Computed values

| compound | case | theory | remark | ²⁷Al quadrupolar coupling constant [MHz] | local spin population from Voronoi analysis [electrons] |
|---|---|---|---|---|---|
| AlN (aluminium nitride) | Ru incorporated on the Al sublattice (Ru_{Al}), charge -1, spin 1, about C3v symmetry, nucleus: Al with 4 N at 1.86 to 1.93 Å, 3.21 Å from the atom with the most spin, mean of 3 alike | r²SCAN on HSE06 geometries | the ground state is unsure | 4.55 | 0.003 |